DFT results

compound, space group, system, method, remark, result
CaRuZn, C2/m, "Mg dopant on a Ca site, substituted fraction x = 1/12", SG4, -, density of states within about 0.4 eV of the Fermi level 0.610 states/eV per atom
Rb2PdAgF6, I4/mmm, "neutral F vacancy (site 1 of 2), 30-atom cell", HSE03, "doubtful: the run may have ended in a false, metastable or unconverged electronic or spin state", density of states within about 0.4 eV of the Fermi level 0.161 states/eV per atom
Ag7Cu2, R-3, -, r²SCAN, doubtful, density of states within about 0.4 eV of the Fermi level 0.232 states/eV per atom
W2Mo3AlN6, P3m1, "neutral vacant W site (site 2 of 2), 48-atom simulation cell", r²SCAN, -, density of states within about 0.4 eV of the Fermi level 0.497 states/eV per atom
CsPdTe, C2/m, "neutral vacant Cs site, 36-atom simulation cell", r²SCAN+SOC, -, density of states within about 0.4 eV of the Fermi level 0.432 states/eV per atom
ScHfPt, Pnma, -, r²SCAN, -, density of states within about 0.4 eV of the Fermi level 0.629 states/eV per atom
HfZr, P-6m2, under +3% of biaxial strain in the (0001) plane, TPSS, -, density of states within about 0.4 eV of the Fermi level 0.996 states/eV per atom
NbMoSe4, -, "neutral vacant Nb site in a sheet, 36-atom simulation cell", r²SCAN+D3(BJ)-ATM, -, density of states within about 0.4 eV of the Fermi level 0.420 states/eV per atom
V4AuSiC2, P-6m2, "neutral Si antisite on the Au site, 32-atom simulation cell", HSE, -, density of states within about 0.4 eV of the Fermi level 0.507 states/eV per atom
Hf4AuC2S, P-6m2, -, GGA-PBEsol, -, density of states within about 0.4 eV of the Fermi level 0.421 states/eV per atom
IrCu2O5, C2/c, "Se dopant on an O site (2-fold site), substituted fraction x = 1/30", HSE, -, density of states within about 0.4 eV of the Fermi level 0.356 states/eV per atom
Ca2VIr3, P63/mmc, -, HSE, -, density of states within about 0.4 eV of the Fermi level 0.494 states/eV per atom
NbAu2, P6/mmm, "Zr dopant on an Au site, with 5.56% zirconium", r²SCAN, -, density of states within about 0.4 eV of the Fermi level 0.596 states/eV per atom
LaY2InO, P4/mmm, "neutral B interstitial, 30-atom cell", HSEsol, -, density of states within about 0.4 eV of the Fermi level 0.475 states/eV per atom
Fe3Al, Fm-3m, "Ta dopant on a Fe site (next to 8 Fe), substituted fraction x = 1/24", r²SCAN+rVV10, -, density of states within about 0.4 eV of the Fermi level 0.788 states/eV per atom; spin polarisation near the Fermi level -54.12 %; net spin moment of the cell 54.18 μB; largest spin moment on one atom 2.712 μB
La2Pd4ZnAl3, C222, "Ba dopant on a La site, substituted fraction x = 1/8", HSE, doubtful: it relaxed to a cell whose proportions differ from the given one's by over 8%, density of states within about 0.4 eV of the Fermi level 0.486 states/eV per atom